Calculated properties

the aqueous oxidation of the Ge-Si bond of Ge(GeH3)(SiH3)(OH)-SiH3 (a cluster model of SiGe) by peracetic acid, 3 further explicit waters, etchant at 1 mol/L, multistep oxidation / ωB97M-V/SMD//B3LYP-D4 (remark: this method missed its lab check) / ΔE_elec(IM), bond not yet cleaved, referenced to separated reactants -8.5 kJ/mol / electronic energy of the second transition state relative to the separated reactants (Ge-O forms, Ge-Si breaks and O-O breaks) 9.9 kJ/mol